hydroxyl-covered wurtzite-type ZnO(0001) bearing 5.6 bridge-bonded OH groups per square nanometer, surface O atom (bonded to H and 2 Zn; accepting an H bond from O; 0.2 Å above the adsorbate-free surface's top heavy atom) beside reacted H2S (split into SH (on Zn) and H (on O)), adsorbate coverage of 0.92 per nm² by r2SCAN ΔSCF on r2SCAN+rVV10 geometries (remark: its lab check passed, but had no case like this; the slab has an unscreened polarization field; other products may be lower) → O 1s final-state shift vs. the substrate line 1.08 eV